Compound, Symmetry, Method, Remark, Result
CuY₂As, "Amm2, #38", r2SCAN meta-GGA, "metallic, and in good metals electrons carry most of the heat", ratio of bulk to shear moduli (K/G) 1.58; longitudinal speed of sound 5.10 km s⁻¹; shear sound velocity 2.99 km s⁻¹; average sound velocity 3.31 km s⁻¹; ΘD 352 K; lower limit of lattice thermal conductivity 0.78 W/m-K
ZnRuZr₂, "P4/mmm, #123", r2SCAN meta-GGA, -, Zr-4d N(EF) per eV per Zr atom 0.44; Ru-4d N(EF) per eV per Ru atom 0.19; Zn-3d N(EF) per eV per Zn atom 0.007
CdYbGe, "P6̄2m, #189", r2SCAN meta-GGA, -, real permittivity ε′ at 633 nm 13; dielectric loss factor ε″ at 633 nm wavelength 32
CsH₅P₂O₈, "P2₁/c, #14", r2SCAN meta-GGA, -, energy spacing of the two uppermost valence bands 0.00 eV
Ba2MgUS6, P21/c, r²SCAN shifted to the HSE06 gap + SOC, -, calculated blueshift of the absorption onset from the bandgap 0.10 eV; direct absorption onset at α = 10 μm⁻¹ 2.63 eV; direct absorption coefficient at 589 nm 4.5 per μm; limiting efficiency of a 0.5-micrometre-thick solar cell based on the direct absorption spectrum 21.6 %
Au₃Sc₅, "P6₃/mcm, #193", r2SCAN meta-GGA, -, absorptive part of the interband relative permittivity at 3 eV 12; absorptive part of the interband relative permittivity at 5 eV 6.2
Fe3Ni4Pt, Pmma, r2SCAN meta-GGA, -, product of resistivity and electron mean free path along the least favourable axis 14.4 ×10⁻¹⁶ Ω m²; spin polarization of the current 82 %
Au₆NbHf, "C2/m, #12", r2SCAN meta-GGA, -, real permittivity ε′ at 633 nm 0.04; dielectric loss factor ε″ at 633 nm wavelength 17